{"compound": "aniline adsorbed on zinc-blende ZnS(110), with one H2S for each top Zn, a third of them split into SH and H", "system": "non-dissociative adsorption, θ = 0.82 nm⁻²", "method": "RPBE-D3//r2SCAN+rVV10", "remark": "not checked against measurements; at best metastable, as a reacted form is lower in r2SCAN+rVV10", "binding energy to the surface (negative if bound) [eV]": -0.57}
{"compound": "CHF3 adsorbed on aminated monoclinic HfO2(001), with 3.8 bridging NH2 and 3.8 bridging OH per nm²", "system": "coverage 0.95 per nm², intact", "method": "rev-vdW-DF2//r2SCAN+rVV10", "remark": "not checked against measurements; the surface is metastable, as it has a lower form", "binding energy to the surface (negative if bound) [eV]": -0.32}
{"compound": "adsorbed I atom on the Si-terminated NiSi2(111) surface precovered with 1.7 PF3/nm²", "system": "in-plane cell area 1.15 nm²", "method": "r2SCAN+rVV10//rev-vdW-DF2", "remark": "the same calculation in rev-vdW-DF2 missed its lab check on clean surfaces; an adsorbed state may be short-lived", "ΔE_ads (negative for stable adsorption) [eV]": -2.68, "ΔE_ads relative to the clean surface (positive = weaker adsorption) [eV]": -0.09}
{"compound": "Hdmap adsorbed on Al/Cu-terminated η2-CuAl(001) (axes b < c < a)", "system": "Hdmap: 1-dimethylamino-2-propanol", "method": "RPBE//rev-vdW-DF2", "remark": "the same calculation in rev-vdW-DF2 missed its lab check", "ΔE_ads (negative for stable adsorption) [eV]": -0.24, "formation energy ΔEf with respect to gaseous CH4, H2O, NH3 and H2 [eV]": 5.39}
{"compound": "SiHF3 adsorbed on the Pt (111) facet", "method": "RPBE//rev-vdW-DF2", "remark": "the same calculation in rev-vdW-DF2 missed its lab check; some starts fell apart, so it may be short-lived", "ΔE_ads (negative for stable adsorption) [eV]": 0.14, "formation energy (gas-phase references: HF, SiH4, H2) [eV]": -3.38}
{"compound": "NO on PF3-precovered Ir(111) (2.9 PF3/nm²)", "system": "in-plane cell area 1.03 nm²", "method": "optB88-vdW//rev-vdW-DF2", "remark": "the same calculation in rev-vdW-DF2 missed its lab check on clean surfaces", "ΔE_ads (negative for stable adsorption) [eV]": -2.15, "ΔE_ads relative to the clean surface (positive = weaker adsorption) [eV]": 0.00}
{"compound": "NO on clean MgO(100)", "system": "non-dissociative adsorption, θ = 0.71 nm⁻²", "method": "rev-vdW-DF2//r2SCAN+rVV10", "remark": "not checked against measurements", "binding energy to the surface (negative if bound) [eV]": -0.32}
{"compound": "W(CO)6 on hydroxyl-covered rutile SnO2 (110) with μ1-OH and bridging OH densities of 4.7 and 4.7 nm⁻², respectively", "system": "non-dissociative adsorption, θ = 0.78 nm⁻²", "method": "rev-vdW-DF2//r2SCAN+rVV10", "remark": "not checked against measurements; depends on the slab's thickness", "binding energy to the surface (negative if bound) [eV]": -0.33}
{"compound": "CO on Al-terminated ZrAl3(110) with the ZrAl₃-type (D0₂₃) structure", "method": "RPBE//rev-vdW-DF2", "remark": "the same calculation in rev-vdW-DF2 missed its lab check", "ΔE_ads (negative for stable adsorption) [eV]": -0.66, "formation energy (gas-phase references: CH4, H2O, H2) [eV]": 2.06}
{"compound": "SiH4 adsorbed on Mo(321) precovered with 1.8 acac per nm²", "system": "1.67 nm² cell, acac: acetylacetonate", "method": "optB88-vdW//rev-vdW-DF2", "remark": "the same calculation in rev-vdW-DF2 missed its lab check on clean surfaces; an adsorbed state may be short-lived; it may split as it lands; the layer has a lower arrangement that the search missed", "ΔE_ads (negative for stable adsorption) [eV]": -1.49}
{"compound": "SiH2I2 adsorbed on Ge(100)-(2×1), with one OH and one H on each dimer, and every OH on the same side of the row", "system": "coverage 0.78 per nm², intact", "method": "rev-vdW-DF2//r2SCAN+rVV10", "remark": "not checked against measurements; at best metastable, as a reacted form is lower in r2SCAN+rVV10", "binding energy to the surface (negative if bound) [eV]": -0.62}
{"compound": "SF6/Si0.5Ge0.5(100) with OH bonded to the dimer Si and H bonded to the dimer Ge, alternating from side to side along the row", "system": "non-dissociative adsorption, θ = 0.82 nm⁻²", "method": "ωB97M-V//r2SCAN+rVV10", "remark": "not checked against measurements; one random arrangement of the alloy; at best metastable, as a reacted form is lower in r2SCAN+rVV10", "binding energy to the surface (negative if bound) [eV]": -0.26}
{"compound": "AsH3/Si(111):Cl, with each top-layer Si bonded to a single Cl", "system": "non-dissociative adsorption, θ = 0.87 nm⁻²", "method": "ωB97M-V//r2SCAN+rVV10", "remark": "not checked against measurements", "binding energy to the surface (negative if bound) [eV]": -0.17}
{"compound": "aniline adsorbed on fluorinated hexagonal La2O3(0001), with 15.0 F per nm²", "system": "coverage 0.83 per nm², intact", "method": "rev-vdW-DF2//r2SCAN+rVV10", "remark": "not checked against measurements; one of several forms of this termination; the surface is metastable, as it has a lower form", "binding energy to the surface (negative if bound) [eV]": -1.03}
{"compound": "Rh(acac)(cod) adsorbed on Rh(111) precovered with 5.1 O per nm²", "system": "1.57 nm² cell, acac: acetylacetonate, cod: 1,5-cyclooctadiene", "method": "r2SCAN+rVV10//rev-vdW-DF2", "remark": "the same calculation in rev-vdW-DF2 missed its lab check on clean surfaces; the slab's lower magnetic state isn't used", "ΔE_ads (negative for stable adsorption) [eV]": -2.68, "ΔE_ads relative to the clean surface (positive = weaker adsorption) [eV]": 0.69}
{"compound": "Si2H6 over fluorinated β-Ga2O3(010) bearing F at 2.9 nm⁻² in terminal and 8.7 nm⁻² in bridging sites", "system": "non-dissociative adsorption, θ = 0.73 nm⁻²", "method": "rev-vdW-DF2//r2SCAN+rVV10", "remark": "not checked against measurements; the surface is metastable, as it has a lower form; at best metastable, as a reacted form is lower in r2SCAN+rVV10", "binding energy to the surface (negative if bound) [eV]": -0.77}
{"compound": "Si2H6 on the (111) face of fluorinated bixbyite In2O3 with 3.4 bridging F/nm²", "system": "non-dissociative adsorption, θ = 0.56 nm⁻²", "method": "RPBE-D3//r2SCAN+rVV10", "remark": "not checked against measurements; at best metastable, as a reacted form is lower in r2SCAN+rVV10; a bond of the surface opens", "binding energy to the surface (negative if bound) [eV]": -0.28}
{"compound": "SiH2I2 on the Si-terminated (10-12) surface of TaSi2 precovered with 9.2 Cl/nm²", "system": "in-plane cell area 1.53 nm²", "method": "r2SCAN+rVV10//rev-vdW-DF2", "remark": "the same calculation in rev-vdW-DF2 missed its lab check on clean surfaces; the surface itself rearranges; the layer rearranges into a lower form than its reference; it may split as it lands; may include a further rebuilding of the surface; the layer is metastable", "ΔE_ads (negative for stable adsorption) [eV]": -0.37}
{"compound": "SiH2Cl2 on GaN(10-10) with every top Ga capped by one NH2 and every top N capped by one H", "system": "non-dissociative adsorption, θ = 1.01 nm⁻²", "method": "rev-vdW-DF2//r2SCAN+rVV10", "remark": "not checked against measurements", "binding energy to the surface (negative if bound) [eV]": -1.06}
{"compound": "EtOH adsorbed on AlN(10-10), with one F on each top Al and one H on each top N", "system": "non-dissociative adsorption, θ = 1.08 nm⁻²", "method": "RPBE-D3//r2SCAN+rVV10", "remark": "not checked against measurements", "binding energy to the surface (negative if bound) [eV]": -0.75}
{"compound": "CH3 adsorbed on Al-terminated RuAl(100) precovered with 3.1 cyclopentadienyl (Cp) per nm²", "system": "in-plane cell area 1.61 nm²", "method": "optB88-vdW//rev-vdW-DF2", "remark": "the same calculation in rev-vdW-DF2 missed its lab check on clean surfaces", "ΔE_ads (negative for stable adsorption) [eV]": -2.01}
{"compound": "NF3 on fluorinated anatase-phase TiO2(101) with terminal and bridging F densities of 5.2 and 5.2 nm⁻²", "system": "non-dissociative adsorption, θ = 0.86 nm⁻²", "method": "rev-vdW-DF2//r2SCAN+rVV10", "remark": "not checked against measurements", "binding energy to the surface (negative if bound) [eV]": -0.14}
{"compound": "SiMe3F adsorbed on bare monoclinic ZrO2(-111)", "system": "non-dissociative adsorption, θ = 0.75 nm⁻²", "method": "HSE06-D3//r2SCAN+rVV10", "remark": "not checked against measurements; at best metastable, as a reacted form is lower in r2SCAN+rVV10", "binding energy to the surface (negative if bound) [eV]": -1.14}
{"compound": "TiF3* on TiSi2(131) (C54 phase, Si/Ti termination, cell with a < b < c)", "method": "r2SCAN+rVV10//rev-vdW-DF2", "remark": "the same calculation in rev-vdW-DF2 missed its lab check", "ΔE_ads (negative for stable adsorption) [eV]": -4.17, "formation energy, ΔE_form, using solid Ti, HF gas and H2 gas as references [eV]": -7.64}